Computed values

Crystal; Symmetry; Method; Remark; net spin moment [μB/atom]
Lu2SeF4; R-3m, no. 166; r2SCAN meta-GGA; -; 0.0
Tm2OsIr3B4; C2; DFT (PBE); 4f moments left out; 0.0
PdPt4Ga2Al; Pbam, no. 55; DFT (PBE); -; 0.0
(H3O)GeF5; P2_1, no. 4; r2SCAN meta-GGA; -; 0.0
SbSe2F6; P-1; r2SCAN+D4; -; 0.0
Ti2FeCu2; I4/mmm, no. 139; r2SCAN meta-GGA; -; 0.0
LuGaO2; P6_3/mmc, no. 194; r2SCAN meta-GGA; -; 0.0
NaCaRe3O12; P6_3/m, no. 176; HSE06 hybrid DFT; -; 0.0
Mn2CuSb2; P-6m2, no. 187; r2SCAN+rVV10; -; 1.6
Ca2Hf5O12; P1, no. 1; DFT (PBE); -; 0.0
V3F8; C2/m, no. 12; r2SCAN+U; the magnetic order is undecided; 0.6
TmNiBi; F-43m, no. 216; r2SCAN meta-GGA; 4f moments left out; 0.0
HfGeS3; P2_1/m, no. 11; r2SCAN+rVV10; -; 0.0
LaZn3P3; P63/mmc; r2SCAN meta-GGA; -; 0.0
SeOBrCl; P-1, no. 2; r2SCAN+D4; -; 0.0
AuBe2N; P3m1, no. 156; r2SCAN meta-GGA; -; 0.0
Fe5Nb2O12; R3, no. 146; r2SCAN+rVV10; -; 0.2
Tl3CoCl5; P222_1, no. 17; r2SCAN+U; -; 0.0
LiTl2LuCl6; Fm-3m, no. 225; r2SCAN meta-GGA; -; 0.0
potassium yttrium double sulfate (KY(SO4)2); C2/m, no. 12; HSE06 hybrid DFT; -; 0.0
Cs2LiBiF6; Fm-3m, no. 225; r2SCAN+rVV10; -; 0.0
IrTeBr; R3m, no. 160; r2SCAN+rVV10; -; 0.0
NaGdCu2F8; I422, no. 97; r2SCAN meta-GGA; the magnetic order is undecided; 0.4
monolithium phosphate (LiH2PO4); Pc, no. 7; r2SCAN+D4; -; 0.0